WCrO4 [No. 113] (-1.5% biaxial strain in the (110) plane) was studied in GGA-PBEsol, where its lattice constant a equals 4.664 Å, its lattice constant c equals 5.454 Å, its density equals 8.394 g/cm³, its mean distance to the nearest neighbour equals 1.900 Å, its shortest distance from O to its first shell of neighbours equals 1.838 Å and its longest distance from O to its first shell of neighbours equals 2.031 Å.